With r²SCAN, we obtain for α-quartz SiO2 in P3221, No. 154 (-2% biaxial strain in the (0001) plane) a strain normal to the (0001) plane of 0.512 %.